crystal & space group & theory & D_calc [g/cc] & energy relative to competing phases [meV per atom] & energy of cohesion [eV atom⁻¹] & DOS(E_F) [per eV per atom] \\
\hline
cubic Ti4N3 & #221 & DFT-r2SCAN & 5.17 & 108 & 6.39 & 0.61 \\